Simulation summary

At the PBEsol level, orthorhombic NiSr<sub>6</sub> (Cmcm) shows a heat of formation of 0.01 eV atom⁻¹.
According to r²SCAN, monoclinic OsNb<sub>2</sub>Ti<sub>8</sub> (C2/m) (remark: the magnetic order is undecided) has a largest site-resolved magnetic moment of 0.32 μ_B, a saturation magnetisation μ_0M_s of 0.00 T, an abs(P(E<sub>F</sub>)) of 0.00 % and a FM stabilisation energy against the most favourable competing order of -1 meV per magnetic atom.
According to r²SCAN, cubic Co<sub>4</sub>PrAs<sub>12</sub> (Im-3) (remark: 4f moments left out) has a total magnetic moment per atom of 0.17 μB/atom.
According to r²SCAN, CoAs2 (P21/c) has a rigidity modulus of 105 GPa and an elastic modulus (E) of 252 GPa.
At the diffusion Monte Carlo on cohesion (with LDA's fixed nodes, against r²SCAN) level, tetragonal CaLi<sub>2</sub>SiO<sub>4</sub> (I-42m) shows a DMC correction to E<sub>coh</sub> of 0.01 eV atom⁻¹.
According to r²SCAN, orthorhombic Sn<sub>4</sub>Al<sub>2</sub>Fe<sub>3</sub> (Cmcm) has a largest site-resolved magnetic moment of 2.24 μ_B, a saturation magnetisation μ_0M_s of 0.00 T, an abs(P(E<sub>F</sub>)) of 0.00 % and a FM stabilisation energy against the most favourable competing order of -76 meV per magnetic atom.
According to r²SCAN, Ra3Bi2O6 (I4/mmm) has a total magnetic moment per atom of 0.00 μB/atom.
According to r²SCAN, cubic Cu<sub>7</sub>Rh (Fm-3m) has a heat of formation of 0.00 eV atom⁻¹.
At the r²SCAN level, Sr2(O2)F2 (C2/m) shows a bulk modulus B of 77 GPa.
According to r²SCAN, stannite SnBeCu<sub>2</sub>S<sub>4</sub> has an average volume per atom of 18.4 Å^3/atom.
At the r²SCAN level, tetragonal ordered Mg<sub>0.8</sub>Zn<sub>0.2</sub>O (I4/m) shows a ρ of 4.30 g/cc, a signed distance to the hull of all other phases (positive above) of 17 meV atom⁻¹ and a cohesive energy (E<sub>coh</sub>) of 4.94 eV atom⁻¹.
Measurements on LiInTe2 (I-42d) find a band gap of 1.5 eV (tetragonal, direct). At the r²SCAN+rVV10 level, chalcopyrite LiInTe2 (I-42d) shows a calculated bandgap energy of 1.93 eV.